Formula & Case & Method & Remark & Result \\
\hline
a free-standing (111) film of 5 cation layers cut from non-polar orthorhombic (Pbcn) HfO2 & indexed on a 4.9 × 5.7 × 5.2 Å cell, bare & r2SCAN+rVV10 & not checked against measurements; the k-mesh can miss a band edge & bulk-referenced electron affinity (average of the two surfaces) 2.48 eV \\
slab model of the monoclinic Hf$_{0.5}$Zr$_{0.5}$O$_2$ (110) surface (P21/c, free-standing, 8 cation layers) & hafnium and zirconium occupying alternate planes, 3 H$_2$O added to each face of the 38 Å² cell & r2SCAN+rVV10 & not checked against measurements; sensitive to the arrangement of H; the k-mesh can miss a band edge & EA (bulk band edge, higher-vacuum-level surface) 1.90 eV; bulk-based EA of the surface with the lower E$_{vac}$ 1.79 eV \\
freestanding corundum-type Ga$_2$O$_3$ (α phase, R$\bar{3}$c) nanosheet with (0001) faces and a thickness of 10 cation layers & indices in the a, b, c = 5.0, 5.0, 13.4 Å setting, adsorbate-free & one-shot HSE06 on r2SCAN+rVV10 orbitals and geometries & not checked against measurements; the k-mesh can miss a band edge & bulk-referenced electron affinity (average of the two surfaces) 3.39 eV \\
a free-standing (101) film of 5 cation layers cut from anatase (I41/amd) TiO2 & bare & HSE06 on r2SCAN+rVV10 geometries & not checked against measurements; the k-mesh can miss a band edge & bulk-referenced electron affinity (average of the two surfaces) 4.80 eV \\
a free-standing (100) film of 8 cation layers cut from rock salt (Fm-3m) MgO & in-plane lattice relaxed, with areas as cut, bare & r2SCAN+rVV10 & not checked against measurements; the k-mesh can miss a band edge & bulk-referenced electron affinity (average of the two surfaces) -0.35 eV \\
free-standing wz-GaN(10$\bar{1}$0) (bulk space group P6_3mc, thickness of 6 cation layers) & 2×1 lateral supercell (A = 33 Å²), top and bottom surfaces each carrying 3 H$_2$O & r2SCAN+rVV10 & not checked against measurements; some molecules are loosely bound and turn easily; sensitive to the arrangement of H; the k-mesh can miss a band edge & bulk-referenced electron affinity (average of the two surfaces) 4.05 eV \\
a free-standing (101) film of 8 cation layers cut from polar orthorhombic (Pca21) ZrO2 & polar axis c, at +1.5% biaxial strain, with 1 × (OH⁻ added on the positive face and H⁺ added on the negative face) per 38 Å² cell & one-shot HSE06 on r2SCAN+rVV10 orbitals and geometries & not checked against measurements; sensitive to the arrangement of H; the k-mesh can miss a band edge & electron affinity from the bulk CBM at the positive polar surface 2.62 eV; bulk-based EA of the negatively polarized surface 1.18 eV \\
free-standing (110) film of 11 cation layers cut from zinc blende (F-43m) ZnO & indices in the a, b, c = 4.5, 4.5, 4.5 Å setting, adsorbate-free & r2SCAN+rVV10 & not checked against measurements; the k-mesh can miss a band edge & bulk-referenced electron affinity (average of the two surfaces) 5.12 eV \\
a free-standing (100) film of 3 cation layers cut from cubic (fluorite, Fm-3m) CeO2 & bare & HSE06 on r2SCAN+rVV10 geometries & not checked against measurements; the k-mesh can miss a band edge & bulk-referenced electron affinity (average of the two surfaces) 4.68 eV \\